- non-crystalline In–Ga–Zn oxide with [In]:[Ga]:[Zn] = 1:4:1, O atom (bonded to 2 In and 2 Ga; 2.56 Å from the defect) at an O vacancy holding one H (charge +1; as H on metal; the missing O was bonded to 1 In and 2 Ga; nearest metals Ga at 1.9 Å, In at 2.5 Å, Ga at 2.9 Å, Ga at 2.9 Å and Ga at 3.3 Å): LAK on r2SCAN geometries (remark: such values missed their lab check; a learned potential made the glass; the sign means little, as η is near 1) quadrupole coupling C_Q of ¹⁷O 2.61 MHz
- amorphous Al2O3 with 7.2 OH per nm², surface Al atom (bonded to 5 O, and to O of the adsorbate; 1.9 Å below the adsorbate-free surface's top heavy atom) beside intact adsorbed acetone, coverage 0.90 per nm²: HSE06 ΔSCF on r2SCAN+rVV10 geometries (remark: one small patch, and a learned potential made the glass; the surface is metastable, as it has a lower form; its calibration, in a metal, may not carry over) core-level Al 2p3/2 binding energy (from the vacuum level of the adsorbate-free surface, calibrated to one measured line) 79.87 eV
- hydroxylated bixbyite In2O3(111), with 3.4 bridging OH per nm², after adsorbing 4.5 HF per nm², reaction HF(g) → HF(surface, split or whole), 1.78 nm² cell: RPBE//r2SCAN+rVV10 (remark: not checked against measurements; a rebuilt layer, which a real surface needn't reach) mean reaction energy (from zero up to this coverage) -0.77 eV, mean reaction energy (from 3.4 per nm² up to this coverage) -0.48 eV
- β-Si3N4(0001) surface terminated with 6.0 OH nm⁻² and 6.0 NH nm⁻², inhibitor layer of trimethoxy(propyl)silane (bound by Si(nPr)(OMe)3 + H* → SiC5H13O2* + CH4O), 1.50 nm² surface unit cell: optB88-vdW//r2SCAN+rVV10 (remark: r2SCAN+rVV10 missed its lab check on layers' densities and losses; the slab has a lower form; this layer may not form) reaction energy per added molecule (from 0 to 0.7 per nm²) -0.98 eV, reaction energy per added molecule (from 0.7 to 1.3 per nm²) -0.98 eV, reaction energy per added molecule (from 1.3 to 2 per nm²) -1.06 eV, reaction energy per added molecule (from 2 to 2.7 per nm²) 0.06 eV
- a-InGaZnO4 slab with a surface OH concentration of 6.9 per nm², reaction OH* + N2H4 → NHNH2* + H2O (surface group's replacement), 1.16 nm² surface cell: transition-state theory on HSE06-D3(BJ)//r2SCAN+rVV10 (remark: not checked against measurements; a higher saddle may lie on the way; one patch of a glass that a learned potential made; the barrier may be largely the molecule's release from another site; the products lie above the transition state) log10 of the rate of crossing the barrier in s⁻¹ (from the gas at 1 Torr, per free site, 300 °C) 1.8, log10 of the rate of crossing the barrier in s⁻¹ (from the gas at 1 Torr, per free site, 400 °C) 1.6, log10 of the rate constant of crossing the barrier in s⁻¹ (from the adsorbed state, 100 °C) -0.9, log10 of the rate constant of crossing the barrier in s⁻¹ (from the adsorbed state, 200 °C) 2.0, log10 of the rate constant of crossing the barrier in s⁻¹ (from the adsorbed state, 300 °C) 3.9, log10 of the rate constant of crossing the barrier in s⁻¹ (from the adsorbed state, 400 °C) 5.2
- scandium trialuminide (Pm-3m), free-standing 1.42 nm thick (111) film, 6 monolayers: PBEsol on rescaled r2SCAN geometries (remark: this method missed its lab check on elements' work functions) work function 4.37 eV
- breakdown of CH3C(O)2CHC(CH3)O already adsorbed on copper (111) into CH3C(CH)O* and CH3C(O)O*: rev-vdW-DF2 (remark: not checked against measurements) reaction energy (each species adsorbed separately) -0.78 eV
- H-covered 4H-SiC(000-1) with bilayer steps, reaction NH2(g) + H* → NH3(g) (abstraction by a radical) at a surface Si atom at a step's edge, 2.62 nm² cell: ωB97M-V//r2SCAN+rVV10 with a CCSD(T) cluster correction (remark: not checked against measurements) adsorption energy before reaction (negative if bound) -0.17 eV, reaction energy (from the separated reactants to the separated products) -0.84 eV, reaction energy (from the separated reactants to the adsorbed products, before desorption) -1.08 eV, desorption energy of the gaseous product 0.24 eV
- one extra H2O molecule (intact or dissociated into two OH groups) in amorphous In-Ga-Zn-O (In:Ga:Zn = 1:2:1), at a site beside a void where it rests at charge 0 as two hydroxyls, with O bonded to Ga at 1.83 Å, In at 2.09 Å, and O bonded to In at 2.13 Å, In at 2.28 Å: HSE06 (remark: a learned potential made the glass; not checked against measurements, and a related check on crystals missed; one site in one model) energy as two hydroxyls less that as the whole molecule -0.65 eV
- monoclinic hafnium oxide (P2_1/c), pair made of N on the O site and Mg on the Hf site, charge +2, spin 1/2, on the O site with 3 Hf at a mean 2.08 Å, about C1 symmetry, nucleus: Hf with 7 O at 2.04 to 2.25 Å, 3.06 Å from the atom with the most spin: DD-PBE0 on HSE06 geometries (remark: the isotropic part lacks core polarization) isotropic ¹⁷⁷Hf hyperfine coupling a 26.6 MHz, axial ¹⁷⁷Hf hyperfine coupling b (A∥ = a + 2b) 3.14 MHz
- Mo(110) surface with a 1/2 ML (2×1) oxygen overlayer in threefold sites, F atom (bonded to C; one of 6 alike) of intact adsorbed hexafluoroacetylacetone (enol), surface coverage 0.89 nm⁻²: r2SCAN ΔSCF on r2SCAN+rVV10 geometries (remark: its lab check passed, but had no case like this; at best metastable, as a reacted form is lower) core-level F 1s binding energy (from the Fermi level, calibrated to one measured line) 687.46 eV
- reaction Ta(N(CH3)2)(NH3)* → Ta(N(CH3)2)(NH2)* + H* on N-terminated ε-TaN(10-11): harmonic transition-state theory on optB88-vdW//rev-vdW-DF2 (remark: the same calculation in rev-vdW-DF2 missed its lab check on barriers) log10 of the forward rate constant in s⁻¹ (200 °C) 5.7, log10 of the forward rate constant in s⁻¹ (300 °C) 6.8, log10 of the forward rate constant in s⁻¹ (400 °C) 7.6, log10 of the backward rate constant in s⁻¹ (300 °C, per site at unit coverages) -6.1
- Na adatom on freestanding 1H-MoS2 (monolayer) with one Mo atom substituted by Nb, relaxed adsorbed position, 81 atoms per periodic cell of the sheet: r2SCAN+rVV10 highest filled level relative to the vacuum (on the atom's side) -5.34 eV, lowest empty level relative to the vacuum (on the atom's side) -3.58 eV
- (0001) face of ruthenium with 25% of its hcp hollows filled by oxygen in a 2×2 superstructure, Zr atom (bonded to 3 N and 5 C, and to O of the surface) of intact adsorbed ZrCp(NMe2)3, surface coverage 0.99 nm⁻²: r2SCAN ΔSCF on r2SCAN+rVV10 geometries (remark: not checked against measurements; less sure for a transition metal in a compound) core-level Zr 3d5/2 binding-energy shift (relative to Zr bonded to 3 N and 5 C in gaseous ZrCp(NMe2)3, after adding the adsorbate-free surface's work function) 0.38 eV, initial-state part of the Zr 3d5/2 shift (relative to Zr bonded to 3 N and 5 C in gaseous ZrCp(NMe2)3, after adding the adsorbate-free surface's work function) 2.24 eV, final-state (screening) part of the Zr 3d5/2 shift (relative to Zr bonded to 3 N and 5 C in gaseous ZrCp(NMe2)3, after adding the adsorbate-free surface's work function) -1.86 eV
- antipolar orthorhombic (Pbca) Hf0.5Zr0.5O2 doped with 3.12 cat.% Ca, charge-compensated by oxygen vacancies on 1.56% of the O sites, lattice-matched to the polar phase's (001) plane under +1% biaxial strain, own minimum-energy orientation, cation disorder from a single Zr16Hf15CaO63 SQS: r2SCAN (remark: not checked against measurements) shortest edge of the pseudocubic cell 5.002 Å, middle edge of the pseudocubic cell 5.106 Å, longest edge of the pseudocubic cell 5.322 Å
- the reaction CH3C(O)CC(CH)O* + O* → CH2C(O)CC(CH)O* + OH* on Ir(211): r2SCAN+rVV10//rev-vdW-DF2 (remark: the same calculation in rev-vdW-DF2 missed its lab check) activation barrier from the separately adsorbed reactants 1.36 eV